LaRuIrAsP in No. 21 by DFT-HSE06 (remark: doubtful: it includes the strain energy of another functional's geometry) => configurational energy (C2221 ordering taken as zero) 6.977 meV per atom
PbSi2Ge3 in F222 by DFT-r2SCAN => configurational energy (C2221 ordering taken as zero) 21.17 meV per atom